DFT results

| formula | space group | case | theory | remark | result |
|---|---|---|---|---|---|
| monoclinic SnPb$_{2}$At$_{6}$ | C2/m | - | r²SCAN+rVV10 | - | monolayer electron affinity 3.73 eV; layer thickness d (between outermost atomic centres) 3.96 angstrom; strain ε of the layer when freed from the bulk 0.0 %; center-to-center distance between adjacent layers in the bulk 7.23 angstrom; distance of closest approach between atoms of different layers 4.21 angstrom |
| cubic Ta$_{4}$Ba$_{3}$O$_{12}$ | Im$\bar{3}$m | - | r2SCAN | - | average volume per atom 14 Å^3/atom |
| cubic Zn$_{4}$OS$_{3}$ | P$\bar{4}$3m | O and S on each other's sites, charge: 0 | r2SCAN | - | energy cost of swapping two nearby atoms -0.30 eV |
| monoclinic ordered Hf$_{0.5}$Zr$_{0.5}$O$_{2}$ | Pc | tantalum dopant on a hafnium site complexed with an aluminum dopant on a zirconium site (Ta$_\text{Hf}$–Al$_\text{Zr}$), atomically ordered alloy | HSE06 | - | net spin moment at charge +1 1 Bohr magnetons; net spin moment at charge 0 0 Bohr magnetons; net spin moment at charge -1 1 Bohr magnetons; net spin moment at charge -2 0 Bohr magnetons |
| xenotime YPO$_{4}$ | - | native oxygen interstitial (O$_\text{i}$), growth conditions giving the lowest defect formation energy | r²SCAN with HSE06 band edges | - | ΔE$_{f}$(q = +1) with the Fermi energy at the VBM 2.48 eV; ΔE$_{f}$(q = 0) with the Fermi energy at the VBM 3.55 eV; ΔE$_{f}$(q = -1) with the Fermi energy at the VBM 7.29 eV; ΔE$_{f}$(q = -2) with the Fermi energy at the VBM 12.01 eV |
| InN0.933P0.067 | P63mc | random alloy | r2SCAN | - | mean nearest-neighbour In–N distance 2.17 angstrom; mean nearest-neighbour In–P distance 2.45 angstrom |
| Zn$_{0.625}$Ni$_{0.375}$TiO$_{3}$ | R$\bar{3}$ | random alloy | HSE06 | - | calculated E$_{g}$ 4.3 eV |
| Ag2SrBaSe2F2 | P4mm, no. 99 | (100)-oriented surface, SrAgSeF termination above BaAgSeF, from the bulk band edges | HSE06 | - | E$_{vac}$ − E$_{VBM}$ 4.9 eV |
| tetragonal NiCoYSi$_{2}$ | I$\bar{4}$m2 | (103) slab, Ni termination above Si | r2SCAN | - | electron work function 4.2 eV |
| 2H-AlCuO$_{2}$ | P6$_{3}$/mmc | silicon dopant on an aluminum site (Si$_\text{Al}$), growth conditions giving the lowest defect formation energy | r²SCAN with HSE06 band edges | - | ΔE$_{f}$(q = +1) with the Fermi energy at the VBM 0.28 eV; ΔE$_{f}$(q = 0) with the Fermi energy at the VBM 3.66 eV; ΔE$_{f}$(q = -1) with the Fermi energy at the VBM 7.42 eV |
| La6Ni6P17 | I-43m | (100) surface, ending in 4 P over LaP2 and, on the other side, ending in 2 P over La4Ni4P | r2SCAN | - | averaged surface energy E$_{surf}$ 1.16 J m-2; mean tensile surface stress τ (in-plane average) 1.3 N/m |
| monoclinic NiFeP$_{6}$ | C2/m | (001) slab, P termination above 2 P | r2SCAN | - | electron work function 5.1 eV |
| Cu2Al2SeS3 | C2 | (20-1) surface, ending in S over Al, from the bulk band edges | r2SCAN | - | E$_{vac}$ − E$_{VBM}$ 5.7 eV |
| LaFeGe3 | I4mm | (100) surface, ending in LaFeGe3 over LaFeGe3 | r2SCAN | - | surface energy γ 1.0 J m-2 |
| alpha-quartz SiO2 | P3221 | P on Si's site next to a vacancy of O | HSE06 | the host may rearrange around P_Si–v_O(+2) | E(2+/+) - E$_{VBM}$ 1.20 eV; E$_{CBM}$ - E(2+/+) 6.59 eV |
| triclinic C$_{3}$H$_{4}$BN$_{2}$Cl$_{3}$ | P$\bar{1}$ | chlorine vacancy defect (Vac$_\text{Cl}$), 2i, frac. coords. 0.26 0.25 0.94, atomic μ fixed by the host's decomposition phases | r²SCAN+rVV10 with HSE06 band edges | - | ΔH$_{f}$ (E$_{F}$ = E$_{VBM}$ + E$_{g}$/2) 2.58 eV |